DFT results

crystal, system, method, remark, d_min(Mg-Ru) [Å], Bader charge of the Mg solute [e], change in grain boundary normal expansion with respect to the clean boundary [Å]
magnesium at the (21-31) twin interface in hexagonal close-packed ruthenium, "substituting for Ru, 3.21 solute atoms per nm²", DFT-r2SCAN, the solute changed the boundary's structure, 2.70, 1.59, 0.14